[HSE06 hybrid DFT] In2GaSe3, nanosheet (remark: doubtful: it includes the strain energy of another functional's geometry): mixing enthalpy ΔH_mix with respect to GaSe and InSe in the same 2D structure = 5.107 meV atom⁻¹
[DFT (PBE)] InGa2Se3, sheet (remark: doubtful: it includes the strain energy of another functional's geometry): mixing enthalpy ΔH_mix with respect to GaSe and InSe in the same 2D structure = 10.83 meV atom⁻¹